Computed values

According to hybrid DFT (HSE06), a Hf atom (bonded to 6 O at 1.95 to 2.32 Å; 2.7 Å from the defect's centre; 1.3 Å into the orthorhombic Hf0.5Zr0.5O2 from the interface) at an O vacancy (charge +2; 3.0 Å into the orthorhombic Hf0.5Zr0.5O2 from the interface) in a stack of orthorhombic Hf0.5Zr0.5O2(100) on amorphous SiO2 (remark: one small model of the interface; the alloy is an ordered stand-in) has a Hf IAO charge (ground state) of 1.55 e.

According to hybrid DFT (HSE06), a Hf atom (bonded to 5 O at 1.95 to 2.16 Å and 1 H at 2.04 Å; bonded to the added H; 0.6 Å into the amorphous HfO2 from the interface) at an O vacancy with added H (charge -1; 1.5 Å into the amorphous HfO2 from the interface) in a stack of amorphous HfO2 film on amorphous SiO2 (remark: one small model of the interface) has a Hf IAO charge (ground state) of 1.56 e.